Simulation summary

r2SCAN+rVV10 gives a vacuum-separated HfO2 (001) slab containing 6 cation layers and constructed from the monoclinic structure (space group P21/c) (2×1 cell, bare, 1 Ce_Hf per 53 Å² cell, dopants in the second cation layer) (remark: this method missed its lab check) an energy change on moving Ce from the film's middle to the site, negative if favorable of -0.146 eV per Ce. r2SCAN on r2SCAN+rVV10 geometries gives a free-standing (100) slab of polar orthorhombic (Pca21) Hf0.5Zr0.5O2 with 6 cation layers (polar axis c, Hf and Zr in alternate planes, 1×2 cell, bare, doped with 1 Ce for Hf per 51 Å² cell, dopants in the outermost cation layer at the face with the lower vacuum level before doping) (remark: the same calculation in r2SCAN+rVV10 missed its lab check; the doped film is only metastable; includes a lasting rearrangement of the host) an energy change on moving Ce from the film's middle to the site, negative if favorable of -0.885 eV per Ce.